Q: What does DFT-r2SCAN give for Au3 Bi1 Ge1 [Imma]?
A: The g(EF) is 0.32 per eV per atom.

Task: estimate the r2SCAN+rVV10 result for InSnSe3 [P-31m].
Answer: E_hull 84 meV per atom, cohesive energy per atom 3.32 eV per atom, theoretical density 5.62 g/cm^3 and energy of formation including the spin-orbit interaction -0.479 eV per atom

Q: What does DFT-r2SCAN give for EuNi5 intermetallic [P6/mmm]?
A: The colour parameter L* is 83, the a* value is 0.00, the color parameter b* is 3 and the C* is 3.

Task: estimate the DFT-r2SCAN result for the barium zinc ruthenium oxide Ba2ZnRuO6 [Fm-3m].
Answer: magnetic moment at the Ru site 1.06 Bohr magnetons and magnetic moment at the O site 0.08 Bohr magnetons

Q: What does DFT-r2SCAN give for Zr2AgSn [P4/mmm]?
A: The imaginary dielectric function ε2 (interband only) at 3 eV is 12 and the imaginary dielectric function ε2 (interband only) at 5 eV is 12.

Task: estimate the r2SCAN+rVV10 result for Ca2N [R-3m].
Answer: T_vis of a 10 nm film 68 %, width of the hyperbolic frequency range 1.01 eV and mean imaginary part of the interband dielectric function from 800 to 2500 nm 0.00

Q: What does DFT-r2SCAN give for SrGa6 [P4/mmm]?
A: The width of the hyperbolic frequency range is 0.00 eV and the mean imaginary part of the interband dielectric function from 800 to 2500 nm is 28.

Task: estimate the DFT-r2SCAN result for YHfZn4 intermetallic [Pmmm].
Answer: Y-site Vzz -2.31 ×10²¹ V/m², (Vxx − Vyy)/Vzz at the Y site 0.02, Hf-site Vzz -24.7 ×10²¹ V/m², (Vxx − Vyy)/Vzz at the Hf site 0.05, absolute value of eQV_zz/h at the hafnium nucleus 2010 MHz and highest pure quadrupole resonance frequency of hafnium 431 MHz

Task: estimate the DFT-r2SCAN result for CaPdCu2Ga4 intermetallic [R-3m].
Answer: 11 component of the elastic stiffness tensor in Voigt notation 157 GPa, 12 component of the elastic stiffness tensor in Voigt notation 70.0 GPa, 13 component of the elastic stiffness tensor in Voigt notation 40.1 GPa, 33 component of the elastic stiffness tensor in Voigt notation 114 GPa, 44 component of the elastic stiffness tensor in Voigt notation 36.2 GPa and 14 component of the elastic stiffness tensor in Voigt notation -21.8 GPa

Task: estimate the DFT-r2SCAN result for AuAl7 intermetallic [Fm-3m].
Answer: colour parameter L* 92, a* value 1, color parameter b* -1 and C* 1

Task: estimate the DFT-r2SCAN result for SrRhCu2 intermetallic [Pmmn].
Answer: g(EF) 0.43 per eV per atom

Task: estimate the DFT-r2SCAN result for Sr2Pd5Ag5 intermetallic [Pmmm].
Answer: ΔHf -0.4 eV per atom

Q: What does r2SCAN+rVV10 give for Ba2Sr3Bi3 intermetallic [P63/mcm]?
A: The PDOS(EF) of barium 5d orbitals per eV per atom of Ba is 0.085, the PDOS(EF) of strontium 4d orbitals per eV per atom of Sr is 0.18, the PDOS(EF) of bismuth 6s orbitals per eV per atom of Bi is 0.005 and the PDOS(EF) of bismuth 6p orbitals per eV per atom of Bi is 0.029.

Q: What does DFT-r2SCAN give for Ge2 Rh3 Sc3 Si1 [P-62m]?
A: The real relative permittivity (n² − k²) at 633 nm is 4.3 and the Im(ε) at 633 nm is 12.

Q: What does DFT-r2SCAN give for MgAg4 intermetallic [C2/m]?
A: The g(EF) is 0.27 per eV per atom.

Q: What does DFT-r2SCAN give for Li4CuNpO6 [C2]?
A: The electron effective mass m* is 11.00 m₀.

Q: What does r2SCAN+U shifted to the HSE06 gap give for Li3Mn4PaO12 [Im-3]?
A: The static refractive index n(0) is 2.69, the electronic contribution to the dielectric constant is 7.21, the real refractive index (589 nm) is 3.08, the direct absorption edge (α = 1 μm⁻¹) is 2.29 eV, the theoretical absorption onset relative to the band gap is 0.11 eV and the direct absorption edge (α = 10 μm⁻¹) is 2.42 eV.

Task: estimate the r2SCAN with spin–orbit coupling result for C8H13NO3 [P-1].
Answer: VB spin splitting 0.00 meV, spin-splitting coefficient αVB 0.00 eV Å, spin splitting of the conduction band 0.00 meV and k-linear conduction-band spin-splitting coefficient 0.00 eV Å

Task: estimate the DFT-r2SCAN result for Sc8RuAg2 intermetallic [C2/m].
Answer: unscreened Drude ħω_p 1.13 eV, minimum unscreened plasma energy over polarizations 0.97 eV, energy of the lowest plasmon mode 12.30 eV, percentage of solar radiation absorbed by an opaque slab 47 %, T_vis of a 10 nm film 28 % and width of the hyperbolic frequency range 0.00 eV

Task: estimate the r2SCAN+rVV10 result for the potassium yttrium copper bromide KY2CuBr8 [P-1].
Answer: mean Bader atomic volume of potassium 21.0 Å^3, mean Bader atomic volume of yttrium 15.0 Å^3, mean Bader atomic volume of copper 18.3 Å^3 and mean Bader atomic volume of bromine 39.4 Å^3

Task: estimate the r2SCAN shifted to the HSE06 gap with spin–orbit coupling result for Bi2 Ge2 O7 [C2/m].
Answer: direct absorption edge (α = 1 μm⁻¹) 3.77 eV, theoretical absorption onset relative to the band gap 0.98 eV, direct absorption edge (α = 10 μm⁻¹) 4.21 eV, direct optical absorption coefficient α at λ = 589 nm 0.00 per μm and η_max of an ideal 0.5 μm thick solar cell (direct transitions only) 1.3 %

Task: estimate the DFT-r2SCAN result for BaNiZn4 intermetallic [Immm].
Answer: reflectance at a wavelength of 450 nm 52 %, reflectance at a wavelength of 550 nm 56 %, reflectance at a wavelength of 633 nm 60 % and reflectance at a wavelength of 650 nm 60 %

Task: estimate the DFT-r2SCAN result for Cu3Ti3S8 [R-3m].
Answer: volume 18 Å³/atom

Task: estimate the r2SCAN+rVV10 result for the cesium silver bromide Cs2Ag3Br5 [C2/m].
Answer: me* along b 0.33 m₀, effective mass of electrons at an angle of 16° to the normal of the (100) plane 0.38 m₀ and conduction-band effective mass at 16° from the c axis 0.43 m₀